First-principles data

1. Ti(N(CH3)2)Cl adsorbed on Si/Ti-terminated C54-TiSi2(131) (axes a < b < c): rev-vdW-DF2 Ti-Cl bond length within the adsorbate 2.37 Å